DFT (LDA) run on layered hexagonal (held flat) GaN with Ti on 12.5% of the cation sites and compensating vacancies on 4.17% of the cation sites, stress-free, one quasi-random Ga40Ti6N48 cell (remark: not checked against measurements) finished: energy above the wurtzite phase = 323.7 meV per formula unit
DFT-PBEsol run on titanium-doped, cation-deficient Al₀.₇₅Sc₀.₂₅N, hexagonal BN-like polymorph with planarity enforced, 12.5% dopant and 4.17% compensating vacancies on cation sites, cell and ions relaxed to zero stress, single Al₂₈Sc₁₂Ti₆N₄₈ SQS cell (remark: not checked against measurements) finished: energy above the wurtzite phase = 3.7 meV per formula unit
DFT-r2SCAN run on zinc blende GaN with substitutional O on 6.25% of anions, charge-compensated by cation vacancies on 2.08% of the cation sublattice, variable-cell relaxation to zero stress, Ga₄₇N₄₅O₃ supercell (remark: not checked against measurements) finished: energy above the wurtzite phase = 16.5 meV per formula unit
DFT-r2SCAN run on In-substituted AlN in the rocksalt structure (In cation-site fraction 16.7%), cell and ions relaxed to zero stress, single Al₄₀In₈N₄₈ SQS cell (remark: the same calculation in r2SCAN+rVV10 missed its lab check) finished: energy above the wurtzite phase = 513.6 meV per formula unit
DFT (LDA) run on rock salt ZnO, stress-free (remark: the same calculation in r2SCAN+rVV10 missed its lab check) finished: energy above the wurtzite phase = 216.7 meV per formula unit
HSE06 on r2SCAN+rVV10 geometries run on scandium-doped AlN, hexagonal BN-like polymorph with planarity enforced, 50% cation-site doping, cell and ions relaxed to zero stress, single Al₂₄Sc₂₄N₄₈ SQS cell (remark: not checked against measurements) finished: energy above the wurtzite phase = 12.0 meV per formula unit
DFT-PBEsol run on nonpolar layered hexagonal GaN in which the layers are held flat and scandium substitutes for 16.7% of the cations by filling neighboring basal layers in sequence, variable-cell relaxation to zero stress, Ga₄₀Sc₈N₄₈ supercell (remark: not checked against measurements) finished: energy above the wurtzite phase = 340.9 meV per formula unit
DFT (LDA) run on B3-type AlN with Sc at 41.7% cation-site occupancy, cell and ions relaxed to zero stress, single Al₂₈Sc₂₀N₄₈ SQS cell (remark: not checked against measurements) finished: energy above the wurtzite phase = 51.7 meV per formula unit
r2SCAN+rVV10 run on cubic (zinc blende) Al₀.₇₅Sc₀.₂₅N with 2.08% cation substitution by Mg and 2.08% anion substitution by O, cell and ions relaxed to zero stress, single Al₃₅Sc₁₂MgN₄₇O SQS cell (remark: not checked against measurements) finished: energy above the wurtzite phase = 102.9 meV per formula unit
DFT (LDA) run on Ti-doped rocksalt ZnO with Ti on 2.08% of cation sites and charge-compensating cation vacancies on 2.08%, cell and ions relaxed to zero stress, single Zn₄₆TiO₄₈ SQS cell (remark: the same calculation in r2SCAN+rVV10 missed its lab check) finished: energy above the wurtzite phase = 174.5 meV per formula unit
r2SCAN+rVV10 run on B3 (zinc blende) Al₀.₆₇Sc₀.₃₃N with compensating vacancy fractions of 2.08% on the cation site and 2.08% on the N site, cell and ions relaxed to zero stress, single Al₃₁Sc₁₆N₄₇ SQS cell (remark: not checked against measurements) finished: energy above the wurtzite phase = 133.8 meV per formula unit
DFT-PBEsol run on layered hexagonal AlN alloyed with B and Y (16.7% and 16.7% of the cation sublattice, respectively), flat layers imposed, cell and ions relaxed to zero stress, single Al₃₂B₈Y₈N₄₈ SQS cell (remark: not checked against measurements) finished: energy above the wurtzite phase = 245.9 meV per formula unit
r2SCAN+rVV10 run on Mg/Nb co-doped rocksalt GaN with 4.17% Mg and 2.08% Nb on the cation sites, cell and ions relaxed to zero stress, single Ga₄₅Mg₂NbN₄₈ SQS cell (remark: this method missed its lab check) finished: energy above the wurtzite phase = 793.4 meV per formula unit
DFT (LDA) run on Gd-substituted Al₀.₇₅Sc₀.₂₅N in the rocksalt structure (Gd cation-site fraction 4.17%), cell and ions relaxed to zero stress, single Al₃₄Sc₁₂Gd₂N₄₈ SQS cell (remark: the same calculation in r2SCAN+rVV10 missed its lab check) finished: energy above the wurtzite phase = 112.6 meV per formula unit
r2SCAN+rVV10 run on layered hexagonal AlN alloyed with Mg and Si (25% and 25% of the cation sublattice, respectively), flat layers imposed, cell and ions relaxed to zero stress, single Al₂₄Mg₁₂Si₁₂N₄₈ SQS cell (remark: not checked against measurements) finished: energy above the wurtzite phase = 268.1 meV per formula unit
r2SCAN+rVV10 run on germanium-doped zinc blende Al₀.₇₅Sc₀.₂₅N, 12.5% of cation sites, with vacancy compensation on 4.17% of cation sites, cell and ions relaxed to zero stress, single Al₂₈Sc₁₂Ge₆N₄₈ SQS cell (remark: not checked against measurements) finished: energy above the wurtzite phase = 92.0 meV per formula unit